Simulation summary

| Compound | Symmetry | Case | Theory | Remark | Result | measured |
|---|---|---|---|---|---|---|
| orthorhombic SrNbO3 | - | (100) facet, 5.7 Å film | SevenNet-0 (machine-learned potential) | - | surface energy γ 0.80 J m⁻² | - |
| Ru2Pt3 | R-3m | (10-11) surface, 9.4 Å film | PBEsol | - | work function φ 5.18 eV | - |
| FeCu8 | I4/mmm | - | r²SCAN | not the ground state | formation energy per atom 0.08 eV per atom | - |
| LuYO4 | - | (010) film, about 7 Å thick (on the ordered crystal's own axes), with Sc for the outermost Lu | HSE12 | - | valence band maximum below the vacuum level 5.69 eV | - |
| palmierite-type Ba3Nb2O8 | - | arsenic atom occupying an oxygen lattice site (2-fold site), 1 in 16 | LDA | - | net spin magnetic moment per cell 1 μ_B; maximum site-projected spin moment 0.666 μ_B | - |
| Li2GeS3 | Imm2 | - | N12 | - | optical absorption threshold at 10 per micron 3.595 eV; reflectance (589 nm) 17.59 %; refractive index n (λ = 589 nm) 2.441; extinction coefficient at 589 nm 0.082; refractive index n (λ = 193 nm) 2.312; extinction coefficient at 193 nm 1.283 | - |
| LaYNi2O5 | Pm | - | LDA+U | - | cell volume per atom 11.6 Å³/atom | - |
| CoTeS2 | R-3m | neutral Co-on-S antisite, 28-atom cell | LDA | - | density of states within about 0.4 eV of the Fermi energy 0.554 states/eV per atom | - |
| Mn2Ge | P-62m | (10-10) facet, 5.6 Å film | r²SCAN | doubtful | surface energy γ 1.56 J m⁻² | - |
| RbB2NbO6 | Pmn2_1 | molybdenum atom occupying a niobium lattice site, 1 in 4 | DD-RSH-CAM | doubtful | calculated widest gap in the density of states around EF 4.566 eV | - |
| Sr2SiS4 | Ama2 | neutral Li interstitial, 28-atom cell | HSE06 | - | largest atomic shift in the host crystal 0.811 Å | - |
| VWCr2 | Fm-3m | neutral missing vanadium atom, 32-atom cell | revTPSS | - | density of states within about 0.4 eV of the Fermi energy 0.832 states/eV per atom | - |
| Zn2ZrGe2 | Cmcm | (100) facet, 7.6 Å film | r²SCAN | - | ⟨dNN⟩ 2.610 Å; film thickness (nucleus to nucleus) 6.661 Å; shortest interatomic distance 2.488 Å | - |
| La3RhPt2In3 | P31m | tin atom occupying an indium lattice site, 1 in 9 | r²SCAN | - | density of states within about 0.4 eV of the Fermi energy 0.658 states/eV per atom | - |
| zincblende CdSe | - | - | LDA | - | calculated bandgap energy 0.35 eV | band gap 1.7 eV (sphalerite, 300 K, direct) |
| HfFe4Pt | F-43m | neutral platinum-on-iron antisite defect, 24-atom cell | LDA | - | density of states within about 0.4 eV of the Fermi energy 1.092 states/eV per atom; near-EF spin polarization -22.59 %; net spin magnetic moment per cell 29.27 μ_B; maximum site-projected spin moment 1.940 μ_B | - |
| Zr6AuGa | Pm-3 | silicon atom occupying a gallium lattice site, 1 in 4 | r²SCAN+SOC | - | density of states within about 0.4 eV of the Fermi energy 0.842 states/eV per atom | - |
| La2S3 | C2/m | (010) facet, 18.9 Å film | vdW-DF3-opt1 | doubtful: it includes the strain energy of another functional's geometry | surface energy γ 0.52 J m⁻² | - |
| ordered Mg0.25Cd0.25Zn0.5Te | Amm2 | indium atom occupying a zinc lattice site, 1 in 8 | LDA | doubtful: it includes the strain energy of another functional's geometry | energy of substitution 0.97 eV | - |
| MgZr3Co2 | P4/mmm | (101) facet, 11.8 Å film | r²SCAN | doubtful: it includes the strain energy of another functional's geometry | surface energy γ 1.87 J m⁻² | - |
| ordered In0.8Al0.2As | I-4 | gallium atom occupying an indium lattice site, 1 in 16 | r²SCAN+D3(BJ)-ATM+SOC | doubtful: it includes the strain energy of another functional's geometry | energy of substitution -0.04 eV | - |
| Ti5Ru6Al | Immm | (001) facet, 19.3 Å film | HSE12s | - | calculated bandgap energy 0.00 eV | - |
| ordered Sc0.5Ga0.25Al0.25N | C2/m | neutral aluminum-on-scandium antisite defect, 32-atom cell, from the pure elements | MACE-MPA-0+D3(BJ) (machine-learned potential) | - | defect formation energy 1.73 eV | - |
| YScSe2 | R3m | - | r²SCAN | - | a-axis length 3.877 Å; unit-cell parameter c 20.55 Å | - |
| Al2MnWO8 | Cmmm | Cd substituting for Al, 1 in 4 | r²SCAN+rVV10 | - | energy of substitution 7.31 eV | - |
| MgMnP | P4/nmm | (100) facet, 7.4 Å film | LDA | - | work function φ 4.36 eV | - |
| TaFe4Al3 | P4/mmm | - | PBEsol | without LO-TO splitting | highest Γ-point phonon frequency 375 1/cm | - |
| Y2Rh2Au | P4/mbm | (100) facet, 3.6 Å film | PBEsol | - | work function φ 3.38 eV | - |
| Zr3Pd3Zn2Al | Amm2 | neutral missing zinc atom, 27-atom cell | r²SCAN | - | mean outward NN displacement Δr around the defect -0.136 Å; largest atomic shift in the host crystal 0.271 Å | - |
| KLi2Sb | - | slab model of the (010) surface, about 14 Å thick (on the ordered crystal's own axes), with Na for the outermost Li | HSE06 | - | EA 1.32 eV | - |
| α-cristobalite GeO2 | - | rhodium atom occupying a germanium lattice site, 1 in 8 | PBEsol+SOC | - | net spin magnetic moment per cell 0.960 μ_B; maximum site-projected spin moment 0.564 μ_B; largest single-atom μ_orb (magnitude) 0.018 μ_B | - |
| In3Ga4As7 | R3 | neutral indium self-interstitial, 28-atom cell, from the pure elements | PBEsol | doubtful | defect formation energy 2.46 eV | - |